[optB88-vdW//r2SCAN+rVV10] bare molybdenum(110), MoO2Cl2 adsorbed on a full inhibitor layer of aniline (bound by aniline → C6H6N* + ½ H2; 2.6 per nm²), less one molecule per cell,, 1.54 nm² of surface per supercell (remark: not checked against measurements): molecular adsorption energy (negative if bound) = -5.16 eV
[rev-vdW-DF2//r2SCAN+rVV10] bare ruthenium(0001), (cyclopentadienyl)tris(dimethylamido)hafnium adsorbed on a full inhibitor layer of butylphosphonic acid (bound by BuPO3H2 → PC4H10O3* + ½ H2; 5.7 per nm²), 1.57 nm² of surface per supercell (remark: not checked against measurements; the reference layer relaxed to a lower form): molecular adsorption energy (negative if bound) = -0.57 eV
[optB88-vdW//r2SCAN+rVV10] clean (100) surface of TiN, MoOF4 adsorbed on a full inhibitor layer of butanethiol (bound by BuSH → C4H9S* + ½ H2; 5.6 per nm²), less one molecule per cell,, 1.78 nm² of surface per supercell (remark: not checked against measurements; it binds more strongly between the inhibitors; the adsorbed precursor is ionized, so this holds only at about one per cell; the reference layer relaxed to a lower form): molecular adsorption energy (negative if bound) = -0.88 eV
[rev-vdW-DF2//r2SCAN+rVV10] hydroxylated ZrO₂(-111) in the monoclinic phase, with 4.5 bridging OH/nm², MoO2Cl2 adsorbed on a full inhibitor layer of butylphosphonic acid (bound by BuPO3H2 + OH* → PC4H10O3* + H2O; 4.5 per nm²), 1.33 nm² of surface per supercell (remark: not checked against measurements; the reference layer relaxed to a lower form): molecular adsorption energy (negative if bound) = -0.44 eV
[optB88-vdW//r2SCAN+rVV10] amorphous SiO2 with 4.1 OH per nm², tetrakis(dimethylamido)hafnium adsorbed on a full inhibitor layer of butyltrihydroxysilane (bound by Si(nBu)(OH)3 + H* → SiC4H11O2* + H2O; 2.8 per nm²), less one molecule per cell,, 1.45 nm² cell (remark: not checked against measurements; a better pose may have been missed; one patch of a glass that a learned potential made; the slab has a lower form): molecular adsorption energy (negative if bound) = -1.26 eV
[rev-vdW-DF2//r2SCAN+rVV10] a-HfO₂ slab with 6.7 surface OH per nm², benzaldehyde adsorbed, 1.19 nm² of surface per supercell (remark: not checked against measurements; one patch of a glass that a learned potential made): molecular adsorption energy (negative if bound) = -1.15 eV
[optB88-vdW//r2SCAN+rVV10] non-crystalline Si₃N₄ with 4.3 surface NH₂ and 4.3 surface NH per square nanometer, bis(ethylcyclopentadienyl)ruthenium adsorbed on a full inhibitor layer of trichloro(propyl)silane (bound by Si(nPr)Cl3 + H* → SiC3H7Cl2* + HCl; 2.6 per nm²), less one molecule per cell,, 1.16 nm² of surface per supercell (remark: not checked against measurements; one patch of a glass that a learned potential made; the slab has a lower form): molecular adsorption energy (negative if bound) = -0.99 eV
[rev-vdW-DF2//r2SCAN+rVV10] bare tungsten(110), bis(cyclopentadienyl)dihydridomolybdenum adsorbed on a full inhibitor layer of aniline (bound by aniline → C6H6N* + ½ H2; 2.0 per nm²), less one molecule per cell,, 1.48 nm² of surface per supercell (remark: not checked against measurements): molecular adsorption energy (negative if bound) = -4.15 eV
[r2SCAN+rVV10] amorphous Al2O3 with 7.2 OH per nm², MoO2Cl2 adsorbed on a full inhibitor layer of 1-octanethiol (bound by OctSH + OH* → C8H17S* + H2O; 4.5 per nm²), less one molecule per cell,, 1.11 nm² cell (remark: not checked against measurements; includes a rearrangement of the surface; one patch of a glass that a learned potential made; the slab has a lower form): molecular adsorption energy (negative if bound) = -0.97 eV
[r2SCAN+rVV10] bare copper(111), (cyclopentadienyl)tris(dimethylamido)hafnium adsorbed on a full inhibitor layer of aniline (bound by aniline → C6H6N* + ½ H2; 5.4 per nm²), less one molecule per cell,, 1.48 nm² of surface per supercell (remark: not checked against measurements): molecular adsorption energy (negative if bound) = -0.61 eV
[HSE06-D3(BJ)//r2SCAN+rVV10] Si(100)-(2×1) with two H per dimer, one on each dimer atom, B2H6 adsorbed, 1.18 nm² of surface per supercell (remark: not checked against measurements): molecular adsorption energy (negative if bound) = -0.26 eV
[r2SCAN+rVV10] a-TiO₂ slab with 4.1 surface OH per nm², MoO2Cl2 adsorbed on a full inhibitor layer of butanethiol (bound by BuSH + OH* → C4H9S* + H2O; 2.7 per nm²), less one molecule per cell,, 1.46 nm² of surface per supercell (remark: not checked against measurements; includes a rearrangement of the surface; one patch of a glass that a learned potential made): molecular adsorption energy (negative if bound) = -1.53 eV
[rev-vdW-DF2//r2SCAN+rVV10] bare platinum(111), tetrakis(dimethylamido)hafnium adsorbed on a full inhibitor layer of trimethoxy(propyl)silane (bound by Si(nPr)(OMe)3 → SiC6H15O3* + ½ H2; 1.8 per nm²), 1.67 nm² of surface per supercell (remark: not checked against measurements): molecular adsorption energy (negative if bound) = -0.60 eV
[optB88-vdW//r2SCAN+rVV10] Cu2O(100) with 5.6 bridging OH per nm² (a model of copper's native oxide), MoOF4 adsorbed, 1.43 nm² cell (remark: not checked against measurements; an electron probably moves on adsorption): molecular adsorption energy (negative if bound) = -1.52 eV